DFT results

LDA on r2SCAN+rVV10 geometries gives a shorted parallel-plate capacitor made of (0001)-oriented WZ Al$_{0.67}$Sc$_{0.33}$N and (111)-oriented, titanium-terminated TiN electrodes (8 cation planes thick, ordered alloy with zigzag chains of the rarer cation, rock-salt TiN strained to fit the film, abrupt single-domain model, polarized from bottom to top, with one added H atom in the top electrode, one per 55 Å², neutral cell) (remark: not checked against measurements; the electrode is strained by up to 5.6%) a formation energy of the added H (relative to H2 at 0 K, uncorrected) of 2.36 eV. r2SCAN+rVV10 predicts that the W/o-Hf$_{0.5}$Zr$_{0.5}$O$_2$/W stack in short circuit ((001)-oriented Pca2_1 film, (110)-oriented metal) (8 cation planes thick, ordered alloy, bcc W strained to fit the film, abrupt single-domain model, polarization counted from cubic fluorite, polarized from bottom to top, with one added H atom in the bottom electrode, one per 79 Å², neutral cell) (remark: not checked against measurements) has a formation energy of the added H (relative to H2 at 0 K, uncorrected) of 0.55 eV, a number of electrons that the defect gives the bottom electrode's own atoms (Bader) of -0.44, a number of electrons that the defect gives the top electrode's own atoms (Bader) of -0.02, a Bader charge of the added H of -0.48 e and a depth of the added H past the electrode's first metal plane of 0.53 Å.